DFT results

1. SnBi2FeO6 in P21/c, No. 14, (010)-oriented surface, 6.0 Å thick film: SevenNet-0 (machine-learned potential) surface energy per unit area 0.54 J m⁻²
2. HfSnS4, P substituting for S (next to 1 Hf and 2 Sn) in a sheet, 12.5% P: DFT-HSE06 (remark: doubtful) electron affinity χ 5.65 eV
3. Zr8N2O3 in C2/m, No. 12, (110)-oriented surface, 5.5 Å thick film: DFT-PBEsol N(E) within ~0.2 eV of EF 0.885 states/eV per atom
4. Zr2Sr2Sb2OF2 in I4/mmm, No. 139, (100)-oriented surface, 6.5 Å thick film: DFT-HSE06 (remark: doubtful: it includes the strain energy of another functional's geometry) surface energy per unit area 1.00 J m⁻²
5. In2MgSr2 in P4/mbm, No. 127: DFT-HSE06 N(E) within ~0.4 eV of EF 0.631 states/eV per atom
6. InMgZnNb3 in I4/mmm, No. 139: PET-OMat-S (machine-learned potential) modulus of rigidity (Hill average) 39.47 GPa, aggregate Young's modulus Y (VRH) 106.9 GPa, frequency of the highest optical mode at Γ in the computed cell 280.9 cm-1, enthalpy of mixing ΔH_mix from the P4/mmm end members Nb3ZnIn2 and Nb3ZnMg2 -66.86 meV atom⁻¹, isotropic Poisson ratio (VRH) 0.354
7. Hf4Zr2GaBi2 in Amm2: HSE12s volume 22.2 A^3/atom
8. 6H-RuBaO3 in P63/mmc, No. 194: DFT-HSE06 formation energy -1.76 eV atom⁻¹